Calculated properties

Formula & Case & Method & Remark & Maximum zone-center phonon frequency (no LO-TO splitting) [1/cm] & measured \\
\hline
B3 AlP & ε_biax = +2.25% in the (001) plane & RPBE & without LO-TO splitting & 409 & unstrained AlP (F-43m): zone-centre TO phonon 54.6 meV, or 440 cm⁻¹ (300 K) \\